Task: estimate the DFT-r2SCAN result for TiSnGeO₆ in P3̄1c, no. 163.
Answer: ΔHf -2.27 eV atom⁻¹

Q: What does DFT-r2SCAN give for CrFe₃Ir₄ in I4/mmm, no. 139?
A: The ΔHf is -0.18 eV atom⁻¹.

Task: estimate the DFT-r2SCAN result for Ba2Mg6In3 in P-62m.
Answer: ΔHf -0.25 eV atom⁻¹

Task: estimate the DFT-r2SCAN result for K3CaZn2F9 in P-3m1.
Answer: ΔHf -3.12 eV atom⁻¹

Task: estimate the DFT-r2SCAN result for MoCrGaC in P63mc.
Answer: ΔHf -0.14 eV atom⁻¹

Q: What does DFT-r2SCAN give for ZnTa₂(P₂O₇)₃ in P2₁/c, no. 14?
A: The ΔHf is -2.50 eV atom⁻¹.

Q: What does r2SCAN+rVV10 give for LaYP₂ in R3̄m, no. 166?
A: The ΔHf is -1.84 eV atom⁻¹.

Task: estimate the DFT-r2SCAN result for Y₂CF in P2/m, no. 10.
Answer: ΔHf -1.79 eV atom⁻¹

Q: What does r2SCAN+rVV10 give for LiYPaSe₄ in Imma, no. 74?
A: The ΔHf is -1.78 eV atom⁻¹.

Task: estimate the DFT-r2SCAN result for Ru₂IrGa₄ in I4/mmm, no. 139.
Answer: ΔHf -0.40 eV atom⁻¹

Q: What does r2SCAN+rVV10 give for TlBiSnCl₆ in P4₂nm, no. 102?
A: The ΔHf is -1.17 eV atom⁻¹.

Q: What does r2SCAN+U give for CuFeAlO₄ in P2₁, no. 4?
A: The ΔHf is -2.01 eV atom⁻¹.